DFT results

Calculations on the band of the O-H stretch of hydrogen-bonded OH bonded to Si (the lower in wavenumber of 2 such; 2 modes per cell) at the reacting site before the step O-H* + SiMe3(NMe2) → O-SiMe3* + HNMe2 on α-quartz SiO2(0001) surface with 9.7 geminal silanols/nm² (computational cell 1.4 nm² in area) with r2SCAN+rVV10 (remark: such values missed their lab check in r2SCAN+rVV10) yield a harmonic wavenumber (intensity-weighted mean) of 3420 cm-1 and a harmonic wavenumber with D in place of H of 2497 cm-1.
With r2SCAN+rVV10, we obtain for the band of the symmetric Si-C stretch of CH3 bonded to Si (one mode per cell) at the reacting site before the step O-H* + O-SiMe2(NMe2)* → (O)2SiMe2* + HNMe2 (earlier: SiMe2(NMe2)2 binds at O-H and loses NMe2 as HNMe2) on amorphous InGaZnO4 with a surface OH density of 6.9 nm⁻² (computational cell 1.2 nm² in area) (remark: such values missed their lab check in r2SCAN+rVV10; one small patch, and a learned potential made the glass) a harmonic wavenumber of 692 cm-1 and a harmonic wavenumber with D in place of H of 602 cm-1.
Calculations on a Si-on-Hf substitution complexed with a native O interstitial in ferroelectric orthorhombic HfO2 (charge +2, at a 3-fold site of O, C1 symmetry, local vibrational mode: the highest of 4, an asymmetric O-O-Si stretch) with r2SCAN (remark: its lab check passed, but had no case like this) yield a harmonic wavenumber of 949 cm-1, a harmonic wavenumber (³⁰Si in place of ²⁸Si at the defect's Si) of 946 cm-1, a harmonic wavenumber (¹⁸O in place of ¹⁶O at both of the defect's O) of 919 cm-1 and a harmonic wavenumber (¹⁸O in place of ¹⁶O at an O 1.46 Å from the defect's O) of 933 cm-1.
With rev-vdW-DF2, we obtain for the band of the bend of SiH bonded to three Si (2 modes per cell) beside the reacting site before the step H2O(g) → OH* + H* (at two bonded surface atoms (bare Si and bare Si)) on Si(110) with adsorbed H covering the rest of the surface (computational cell 1.3 nm² in area) a harmonic wavenumber (intensity-weighted mean) of 603 cm-1.
Calculations on a Hf-on-Zr substitution complexed with a Si-on-Zr substitution in monoclinic ZrO2 [P21/c, No. 14] (charge -1, C1 symmetry, local vibrational mode: the highest of 2, mainly a stretch of O-Si) with RPBE at r2SCAN's lattice (remark: its lab check passed, but had no case like this) yield a harmonic wavenumber of 828 cm-1.
Calculations on the band of the bend of OH bonded to two Al and Ru (mixed with the bend of OH bonded to two Al; the 3rd highest in wavenumber of 3 such; 2 modes per cell) at the reacting site after the step O-H* + RuCp2 → O-Ru(C5H5)* + CpH on hydroxylated α-Al2O3(0001), with 15.3 bridging OH per nm² (1.4 nm² cell) with PBEsol (remark: such values missed their lab check in r2SCAN+rVV10; the product may have lower forms) yield a harmonic wavenumber (intensity-weighted mean) of 853 cm-1.
Calculations on a N-on-As substitution complexed with a vacancy on the As sublattice in cubic GaAs (charge +3, Cs symmetry, local vibrational mode: the highest of 3, mainly a stretch of Ga-N) with PBEsol at r2SCAN's lattice yield a harmonic wavenumber (64-site cell, one k-point) of 526 cm-1.
Calculations on the band of the bend of CH bonded to two C and Rh (mixed with the C-C stretch of CH bonded to two C and Rh; the 4th highest in wavenumber of 6 such; 2 modes per cell) at the reacting site before the step C5H5* + H* → CpH (earlier: CpH dissociates at a bond to H) on bare Rh(111) (1.0 nm² cell) with r2SCAN+rVV10 (remark: such values missed their lab check in r2SCAN+rVV10) yield a harmonic wavenumber (intensity-weighted mean) of 946 cm-1 and a harmonic wavenumber with D in place of H of 742 cm-1.
Calculations on the band of the up-and-down vibration of H bonded to three Ru (2 modes per cell) at the reacting site after the step H2 → H* + H* (H2 dissociates at a bond to H) on Ru(0001), with a quarter layer of O in hcp hollows (2×2) (1.0 nm² cell) with rev-vdW-DF2 (remark: such values missed their lab check in r2SCAN+rVV10; the product may have lower forms) yield a harmonic wavenumber (intensity-weighted mean) of 1161 cm-1.
With PBEsol, we obtain for the band of the N-H stretch of NH bonded to two Mo and N (one mode per cell) at the reacting site after the step N2H4 → NHNH2* + H* (N2H4 dissociates at a bond to H) on clean Mo(110) (computational cell 1.1 nm² in area) (remark: such values missed their lab check in r2SCAN+rVV10; the product may have lower forms) a harmonic wavenumber of 3322 cm-1.
Calculations on a P-on-N substitution complexed with a P-on-N substitution in wurtzite GaN [P63mc, No. 186] (charge +2, Cs symmetry, local vibrational mode: the 2nd highest of 4, in a phonon gap) with RPBE at r2SCAN's lattice (remark: its lab check passed, but had no case like this) yield a harmonic wavenumber of 442 cm-1.
Calculations on Mg on Si's site next to O on C's site in 4H-SiC [P63mc] (4H polytype, charge -1, Cs symmetry, local vibrational mode: the only one, in a phonon gap) with PBEsol at r2SCAN's lattice (remark: its lab check passed, but had no case like this) yield a harmonic wavenumber of 618 cm-1.
Calculations on the band of the Si-N stretch of NH bonded to Hf and Si (mixed with the Si-N stretch of NH2 bonded to Si; one mode per cell) at the reacting site after the step N-H* + HfCl4 → N-HfCl3* + HCl on (10-10) face of beta-Si3N4 carrying 4.5 NH2 sites and 4.5 NH sites per nm² (computational cell 1.3 nm² in area) with r2SCAN+rVV10 (remark: such values missed their lab check in r2SCAN+rVV10; the product may have lower forms) yield a harmonic wavenumber of 885 cm-1.